## monoclinic Cu2Co3Mn3O16 in #8
r²SCAN+U results
calculated energy gap: 0.43 eV